First-principles data

According to rev-vdW-DF2, the reaction Al(C2H5)2Cl* → Al(C2H5)2* + Cl* on Al/Ru-terminated RuAl(110) has an Al–Cl distance in the transition state, breaking bond of 2.69 Å, a transition-state imaginary-mode wavenumber with immobile slab atoms, sign dropped of 97 cm⁻¹, a q_ads(TS), net Bader charge of 0.02 e and a ZPE correction to the forward barrier of -0.03 eV.

At the rev-vdW-DF2 level, AlCl3(ads) → AlCl2(ads) + Cl(ads) on Al3Ta(110) (Al termination, F precoverage 15.1 nm⁻²) (slab area 1.4 × 10⁻¹⁴ cm² per cell) (remark: the surface itself rearranges; counts from the reactant's rearranged layer; the search may have missed a lower arrangement of the layer; may include a further rebuilding of the surface) shows an Al–Cl distance in the transition state, breaking bond of 2.61 Å, a transition-state imaginary-mode wavenumber with immobile slab atoms, sign dropped of 74 cm⁻¹, a q_ads(TS), net Bader charge of 0.10 e and a ZPE correction to the forward barrier of -0.01 eV.

At the rev-vdW-DF2 level, Al(C2H5)Cl2* → Al(C2H5)Cl* + Cl* over the clean Al-terminated D023-ZrAl3(110) surface shows an Al–Cl distance in the transition state, breaking bond of 3.14 Å, a transition-state imaginary-mode wavenumber with immobile slab atoms, sign dropped of 68 cm⁻¹, a q_ads(TS), net Bader charge of -1.29 e and a ZPE correction to the forward barrier of -0.01 eV.